DFT results

Compound  Space group  Functional  Remark  Excess enthalpy over a mechanical mixture of Cm MgHg₂STe₂ and Cm MgHg₂SSe₂ [meV per atom]
MgHg2STeSe  P1  DFT-LDA  doubtful: it includes the strain energy of another functional's geometry  -10.29